With DFT-r2SCAN, we obtain for tetragonal Li₅Hg₂As₃Se₁₂ in P-4 a computed E_gap of 0.69 eV.
Calculations on hexagonal LaIr₄B in P6/mmm (spin-paired calculation) with DFT-r2SCAN yield a computed E_gap of 0.00 eV.
With optB86b-vdW, we obtain for trigonal LaSiBr in P-3m1 a computed E_gap of 0.00 eV.
Calculations on orthorhombic K₂NaGaAs₂ in Ibam (start: r²SCAN) with GW (G0W0 from r2SCAN) yield a computed E_gap of 1.93 eV.
With DFT-HSE06, we obtain for tetragonal HgMn₄Te₄ in I4/mmm a computed E_gap of 1.75 eV.
Calculations on monoclinic Li₁₃Cr₅O₁₈ in C2/c with r2SCAN+U+rVV10 yield a computed E_gap of 0.61 eV.
With r2SCAN+D4, we obtain for monoclinic sulfurous dichloride (SOCl₂) in Cm a computed E_gap of 3.67 eV.
Calculations on monoclinic NSOF₅ in Pm with r2SCAN+D4 yield a computed E_gap of 3.48 eV.
Calculations on Li2CaSiO4 in I-42m with DFT-HSE06 yield a computed E_gap of 7.21 eV.
Calculations on rhombohedral Tm₃AlS₆ in R-3 with DFT-r2SCAN (remark: 4f levels left out) yield a computed E_gap of 2.56 eV.
Calculations on tetragonal Th(AsO₄)Cl in P4/nmm with DFT-HSE06 yield a computed E_gap of 6.54 eV.
With DFT-HSE06, we obtain for trigonal BaCdS₂ in P3m1 a computed E_gap of 2.31 eV.
With DFT-HSE06, we obtain for monoclinic Ca₂BN₂ in C2/m a computed E_gap of 0.73 eV.
With DFT-HSE06, we obtain for rhombohedral AlCrO₃ in R-3 a computed E_gap of 5.34 eV.
With DFT-r2SCAN, we obtain for CsCrF3 in I4/mcm a computed E_gap of 2.05 eV.
Calculations on monoclinic Rb₂Pb₂S₃ in C2/c with r2SCAN+rVV10 yield a computed E_gap of 1.91 eV.
Calculations on CuNiO2 in C2/m with r2SCAN+U yield a computed E_gap of 1.15 eV. As measured, CuNiO2 (phase not stated) has a band gap of 2.4 eV (sol-gel film on p-Si).
Calculations on monoclinic AgCd₃SeI₅ in Cm with DFT-HSE06 yield a computed E_gap of 2.54 eV.
Calculations on Cr2TiO5 in P-1 with r2SCAN+U yield a computed E_gap of 2.36 eV.
With HSEsol, we obtain for tetragonal SrAg₂SnSe₄ in I-42m (spin-paired calculation) a computed E_gap of 0.24 eV.
Calculations on monoclinic SrAlTaO₅ in C2/c with DFT-HSE06 yield a computed E_gap of 5.56 eV.
With DFT-r2SCAN, we obtain for cubic K₂RuInH₆ in Fm-3m a computed E_gap of 0.00 eV.
Calculations on Li9NSe3 in Pm-3m with DFT-HSE06 yield a computed E_gap of 3.19 eV.
With r2SCAN+rVV10, we obtain for tetragonal Na₂CdCl₄ in P-4 a computed E_gap of 4.46 eV.